1. monoclinic Gd2GeB2O8 (space group P21/c, no. 14): r2SCAN modulus of rigidity 68 GPa, tensile modulus 174 GPa
2. orthorhombic In32PtAs7P24 (space group Cmm2, no. 35): r²SCAN+rVV10 density ρ 5.10 g/cm^3, energy above the convex hull of competing phases 48 meV/atom, cohesive energy (E_coh) 3.40 eV/atom, D(EF) 0.12 per eV per atom
3. orthorhombic AgPS (space group Pnma, no. 62): an optimally tuned hybrid (PBE-based, with a spin-orbit correction) calculated difference between the minimum direct gap and the fundamental gap with the optimally tuned hybrid functional 0.16 eV
4. Ta6W3Mo (space group P21/m): r2SCAN ΔHf -0.09 eV/atom
5. Nb2CuSi2 (space group Immm): r2SCAN modulus of rigidity 111 GPa, tensile modulus 281 GPa
6. Ce2Si2O7 (space group P21/c): HSE06 calculated min. direct gap 4.36 eV
7. monoclinic La2SiO5: HSE06 net magnetic moment μ 0.00 Bohr magnetons per atom
8. 6H-perovskite Ru2BiBa3O9(001) surface: r2SCAN valence band maximum below the vacuum level 3.31 eV
9. monoclinic BaBr2O6 (space group C2/c, no. 15): HSE06 calculated min. direct gap 6.20 eV, calculated band gap in the presence of spin-orbit coupling 6.16 eV, density ρ 3.85 g/cm^3, energy above the convex hull of competing phases 186 meV/atom
10. tetragonal MoCrSr2O6 (space group I4/m, no. 87): r2SCAN cell volume per atom 11.9 Å3/atom
11. V2RuN (space group P63/mmc): r2SCAN modulus of rigidity 143 GPa, tensile modulus 368 GPa
12. rucklidgeite (Bi2PbTe4) (space group R-3m, no. 166), (0001) surface plane: r²SCAN+rVV10 E_surf 0.15 J/m²